DFT results

With r2SCAN+rVV10, we obtain for Ge1 Sb3 Te6 (space group P21/m) a magnetization M of 0.00 μB per atom.